Simulation summary

Q: What does r2SCAN+rVV10 with HSE06 band edges give for Fm-3m Xe(100) on Pa-3 RuSe2(100)?
A: The valence-band edge of Xe above that of RuSe₂ is -3.04 eV and the conduction-band edge of Xe above that of RuSe₂ is 2.71 eV.